First-principles data

compound; space group; theory; remark; result
Cu2NiCo5; P2/m, #10; EAM (force field); -; "shear modulus (Hill average) 64.18 GPa; Young's modulus (Hill average) 169.7 GPa; highest zone-centre vibration of the computed cell 311.7 cm⁻¹; energy of mixing from Ni3Cu and Co3Cu in the R-3m structure 0.564 meV/atom"
KYF4 (potassium yttrium tetrafluoride); R-3m, #166; DFT (LDA); -; "shear modulus (Hill average) 33.55 GPa; Young's modulus (Hill average) 86.01 GPa; elastic constant C11 127.2 GPa; elastic constant C12 58.91 GPa; elastic constant C13 37.67 GPa"
Ni3CoFe2O8; R-3m, #166; PET-OMat-S (machine-learned potential); -; "shear modulus (Hill average) 68.08 GPa; Young's modulus (Hill average) 179.6 GPa; highest zone-centre vibration of the computed cell 639.2 cm⁻¹; Poisson's ratio (Hill average) 0.319; longitudinal speed of sound in a polycrystal 6.840 km/s; transverse speed of sound in a polycrystal 3.525 km/s"
ordered Al0.25Ga0.75P; P-43m, #215; GFN1-xTB (tight binding); -; "shear modulus (Hill average) 38.14 GPa; Young's modulus (Hill average) 96.74 GPa; elastic constant C11 104.9 GPa; elastic constant C12 51.92 GPa; elastic constant C44 48.68 GPa"
Nb2Zr2Hf2C3N3; Pm, #6; PET-OMat-S (machine-learned potential); -; "shear modulus (Hill average) 149.7 GPa; Young's modulus (Hill average) 373.8 GPa; highest zone-centre vibration of the computed cell 631.9 cm⁻¹; energy of mixing from Hf4Nb2C3N3 and Zr4Nb2C3N3 in the Pm structure 1.358 meV/atom"
Al2CuAg2; Immm, #71; PET-MAD-S 1.6 (machine-learned potential); -; "shear modulus (Hill average) 24.19 GPa; Young's modulus (Hill average) 66.93 GPa; Poisson's ratio (Hill average) 0.383; longitudinal speed of sound in a polycrystal 4.226 km/s; transverse speed of sound in a polycrystal 1.838 km/s; elastic Debye temperature 248.1 K"
In2CoTi5N2; I4/mmm, #139; SevenNet-l3i5 (machine-learned potential); not the ground state; "shear modulus (Hill average) 48.97 GPa; Young's modulus (Hill average) 131.5 GPa; highest zone-centre vibration of the computed cell 491.3 cm⁻¹; Poisson's ratio (Hill average) 0.343; longitudinal speed of sound in a polycrystal 5.626 km/s; transverse speed of sound in a polycrystal 2.749 km/s"
In4AlAs3Sb2; Cm, #8; PET-MAD-S 1.6 (machine-learned potential); -; "shear modulus (Hill average) 25.43 GPa; Young's modulus (Hill average) 65.60 GPa; highest zone-centre vibration of the computed cell 334.1 cm⁻¹; energy of mixing from In5As3Sb2 and Al5As3Sb2 in the Cm structure 5.334 meV/atom; Poisson's ratio (Hill average) 0.290; Vickers hardness (empirical estimate) 3.840 GPa"
WMoSO3; Amm2; PET-MAD-S 1.6 (machine-learned potential); -; "shear modulus (Hill average) 90.98 GPa; Young's modulus (Hill average) 235.9 GPa; highest zone-centre vibration of the computed cell 604.7 cm⁻¹; Poisson's ratio (Hill average) 0.296; longitudinal speed of sound in a polycrystal 6.349 km/s; transverse speed of sound in a polycrystal 3.415 km/s"
FeNiCo2; P4/mmm, #123; PET-OMat-S (machine-learned potential); -; "shear modulus (Hill average) 82.59 GPa; Young's modulus (Hill average) 213.8 GPa; highest zone-centre vibration of the computed cell 274.8 cm⁻¹; energy of mixing from Ni3Fe and Co3Fe in the Pm-3m structure -5.088 meV/atom; Poisson's ratio (Hill average) 0.294; longitudinal speed of sound in a polycrystal 5.689 km/s"
WHfO4; P2_1, #4; DFT-PBEsol; doubtful; "shear modulus (Hill average) 103.0 GPa; Young's modulus (Hill average) 272.6 GPa; Poisson's ratio (Hill average) 0.324; longitudinal speed of sound in a polycrystal 6.000 km/s; transverse speed of sound in a polycrystal 3.064 km/s; elastic Debye temperature 463.0 K"
ZnAuHf4; C2/m, #12; PET-OMat-S (machine-learned potential); -; "shear modulus (Hill average) 53.53 GPa; Young's modulus (Hill average) 139.3 GPa"
AlSc2YO6; R3, #146; r2SCAN+rVV10; -; "shear modulus (Hill average) 84.30 GPa; Young's modulus (Hill average) 220.4 GPa; elastic constant C11 334.2 GPa; elastic constant C12 162.7 GPa; elastic constant C13 119.9 GPa; elastic constant C33 266.8 GPa"
Ta2W2CN3; Fmm2; MACE-MPA-0 (machine-learned potential); -; "shear modulus (Hill average) 132.4 GPa; Young's modulus (Hill average) 351.9 GPa; highest zone-centre vibration of the computed cell 487.0 cm⁻¹; energy of mixing from TaWN2 and TaWC2 in the Pmm2 structure -15.90 meV/atom"
ZnMgGeS4; Imma, #74; MACE-MPA-0 (machine-learned potential); -; "shear modulus (Hill average) 19.27 GPa; Young's modulus (Hill average) 52.73 GPa; Poisson's ratio (Hill average) 0.368; longitudinal speed of sound in a polycrystal 5.180 km/s; transverse speed of sound in a polycrystal 2.364 km/s; elastic Debye temperature 292.3 K"
rock-salt ScN; Fm-3m; r2SCAN+rVV10; -; "shear modulus (Hill average) 170.6 GPa; Young's modulus (Hill average) 404.8 GPa; elastic constant C11 428.3 GPa; elastic constant C12 108.7 GPa; elastic constant C44 178.1 GPa; Poisson's ratio (Hill average) 0.186"
Pb3Ge8Si3; Cm; PET-OMat-S (machine-learned potential); -; "shear modulus (Hill average) 27.52 GPa; Young's modulus (Hill average) 69.33 GPa; highest zone-centre vibration of the computed cell 424.2 cm⁻¹"
NiCoGeSi; Pmm2, #25; SevenNet-0 (machine-learned potential); doubtful: it relaxed to a cell whose proportions differ from the given one's by over 8%; "shear modulus (Hill average) 47.62 GPa; Young's modulus (Hill average) 131.8 GPa; Poisson's ratio (Hill average) 0.384; longitudinal speed of sound in a polycrystal 5.835 km/s; transverse speed of sound in a polycrystal 2.535 km/s; elastic Debye temperature 370.0 K"
Fe4CoMnO8; F-43m, #216; SevenNet-0 (machine-learned potential); -; "shear modulus (Hill average) 40.38 GPa; Young's modulus (Hill average) 106.1 GPa; highest zone-centre vibration of the computed cell 579.0 cm⁻¹; energy of mixing from CoFe2O4 and MnFe2O4 in the Fd-3m structure 0.045 meV/atom; Poisson's ratio (Hill average) 0.314; longitudinal speed of sound in a polycrystal 5.545 km/s"
PtSnSSe3; Pm, #6; PBE+D3(BJ); -; "shear modulus (Hill average) 28.47 GPa; Young's modulus (Hill average) 71.26 GPa; Poisson's ratio (Hill average) 0.252"
Sn3Ge2Si; P3m1, #156; SevenNet-l3i5 (machine-learned potential); -; "shear modulus (Hill average) 16.46 GPa; Young's modulus (Hill average) 44.91 GPa; elastic constant C11 75.54 GPa; elastic constant C12 41.54 GPa; elastic constant C13 43.99 GPa; elastic constant C33 87.41 GPa"
ZrHfCa2S6; R3, #146; DFT-PBE; -; "shear modulus (Hill average) 26.15 GPa; Young's modulus (Hill average) 69.48 GPa; highest zone-centre vibration of the computed cell 346.2 cm⁻¹; energy of mixing from CaZrS3 and CaHfS3 in the R32 structure -0.199 meV/atom"
BaCa2F6; P-3m1; SevenNet-l3i5 (machine-learned potential); -; "shear modulus (Hill average) 26.73 GPa; Young's modulus (Hill average) 70.92 GPa; elastic constant C11 95.13 GPa; elastic constant C12 54.32 GPa; elastic constant C13 51.27 GPa; elastic constant C33 111.0 GPa"
Ta2ScLuO8; Cm, #8; SevenNet-0 (machine-learned potential); -; "shear modulus (Hill average) 46.42 GPa; Young's modulus (Hill average) 126.3 GPa; highest zone-centre vibration of the computed cell 851.4 cm⁻¹; energy of mixing from LuTaO4 and ScTaO4 in the C2/m structure 3.638 meV/atom; Poisson's ratio (Hill average) 0.361; longitudinal speed of sound in a polycrystal 5.609 km/s"
ordered W0.75Mo0.25B2; P3m1, #156; PET-OMat-S (machine-learned potential); -; "shear modulus (Hill average) 218.0 GPa; Young's modulus (Hill average) 534.6 GPa; elastic constant C11 594.9 GPa; elastic constant C12 150.8 GPa; elastic constant C13 191.8 GPa; elastic constant C33 679.1 GPa"
Sc2LuYO6; R3, #146; MACE-MPA-0 (machine-learned potential); -; "shear modulus (Hill average) 75.88 GPa; Young's modulus (Hill average) 195.9 GPa; elastic constant C11 286.0 GPa; elastic constant C12 136.4 GPa; elastic constant C13 93.34 GPa; elastic constant C33 215.6 GPa"
Ta4RbK3O12; C2, #5; SevenNet-l3i5 (machine-learned potential); -; "shear modulus (Hill average) 27.49 GPa; Young's modulus (Hill average) 72.72 GPa; highest zone-centre vibration of the computed cell 850.8 cm⁻¹; energy of mixing from RbTaO3 and KTaO3 in the C2/m structure -0.163 meV/atom; Poisson's ratio (Hill average) 0.323; longitudinal speed of sound in a polycrystal 4.330 km/s"
TiCl4; P2/c; PET-OMat-S+D3(BJ) (machine-learned potential); -; "shear modulus (Hill average) 7.12 GPa; Young's modulus (Hill average) 18.05 GPa"
Cu2Co; C2/m, #12; PET-OMat-S (machine-learned potential); -; "shear modulus (Hill average) 62.09 GPa; Young's modulus (Hill average) 164.5 GPa; Poisson's ratio (Hill average) 0.325; longitudinal speed of sound in a polycrystal 5.167 km/s; transverse speed of sound in a polycrystal 2.632 km/s; elastic Debye temperature 389.1 K"
GaAlAsSb; Pm; PET-OMat-S (machine-learned potential); -; "shear modulus (Hill average) 32.13 GPa; Young's modulus (Hill average) 80.41 GPa; Poisson's ratio (Hill average) 0.251; Vickers hardness (empirical estimate) 4.851 GPa"
Pt3Pd2; C2/m; MACE-MPA-0 (machine-learned potential); -; "shear modulus (Hill average) 57.19 GPa; Young's modulus (Hill average) 157.4 GPa; Poisson's ratio (Hill average) 0.376; longitudinal speed of sound in a polycrystal 4.104 km/s; transverse speed of sound in a polycrystal 1.829 km/s; elastic Debye temperature 246.4 K"
SnGeSb4Te8; R-3m, #166; optB88-vdW; -; "shear modulus (Hill average) 20.21 GPa; Young's modulus (Hill average) 49.97 GPa; elastic constant C11 70.29 GPa; elastic constant C12 17.33 GPa"